{"compound": "orthorhombic potassium tin oxide (K2SnO3)", "space_group": "Pnma, No. 62", "system": "under biaxial strain of +1.5% in the (100) plane", "method": "GGA-PBEsol", "d_max from K to its first coordination shell [Å]": 3.088, "lattice strain perpendicular to the (100) planes [%]": -0.491}
{"compound": "monoclinic potassium copper silver phosphide (K4CuAgP2)", "space_group": "C2/m, No. 12", "system": "under biaxial strain of +0.5% in the (100) plane", "method": "GGA-PBEsol", "d_max from K to its first coordination shell [Å]": 4.046, "lattice strain perpendicular to the (100) planes [%]": -0.356}
{"compound": "K4Cl3Br", "space_group": "Pmmm", "system": "-2.4% biaxial strain in the (010) plane", "method": "LDA", "d_max from K to its first coordination shell [Å]": 3.743, "lattice strain perpendicular to the (010) planes [%]": 1.823}
{"compound": "orthorhombic potassium scandium hafnium oxide (KScHf2O6)", "space_group": "Amm2, No. 38", "method": "GGA-PBE", "d_max from K to its first coordination shell [Å]": 3.654}
{"compound": "orthorhombic potassium aluminum ruthenium oxide (KAlRu2O6)", "space_group": "Imm2, No. 44", "system": "under biaxial strain of +1% in the (001) plane", "method": "r²SCAN", "d_max from K to its first coordination shell [Å]": 2.568, "lattice strain perpendicular to the (001) planes [%]": -0.854}
{"compound": "orthorhombic potassium bismuth ruthenium oxide (KBiRu2O6)", "space_group": "Imm2, No. 44", "system": "uniaxial [001] strain of -1.5%", "method": "r²SCAN", "d_max from K to its first coordination shell [Å]": 2.637, "average transverse strain [%]": 0.542}
{"compound": "lisitsynite (KBSi2O6)", "system": "uniaxial [001] strain of +3%", "method": "r²SCAN", "d_max from K to its first coordination shell [Å]": 2.709, "average transverse strain [%]": -0.496}
{"compound": "orthorhombic potassium scandium titanium oxide (KScTi2O6)", "space_group": "Pmm2, No. 25", "system": "at 15 gigapascals", "method": "GGA-PBEsol", "d_max from K to its first coordination shell [Å]": 3.071, "ΔV/V [%]": -9.979}
{"compound": "triclinic K2Si4O9", "space_group": "P-1, No. 2", "system": "uniaxial [100] strain of -2.4%", "method": "GGA-PBEsol", "d_max from K to its first coordination shell [Å]": 3.084, "average transverse strain [%]": 0.176}
{"compound": "monoclinic ordered Rb0.5K0.5H2N", "space_group": "Pm, No. 6", "system": "uniaxial [100] strain of +1.5%", "method": "LDA", "d_max from K to its first coordination shell [Å]": 3.047, "average transverse strain [%]": -0.440}
{"compound": "orthorhombic potassium bismuth tin oxide (KBiSn2O6)", "space_group": "Amm2, No. 38", "system": "uniaxial [010] strain of +2%", "method": "GGA-PBE", "d_max from K to its first coordination shell [Å]": 3.587, "average transverse strain [%]": -0.499}
{"compound": "orthorhombic perovskite KNbO3", "method": "GGA-PBE", "d_max from K to its first coordination shell [Å]": 3.062}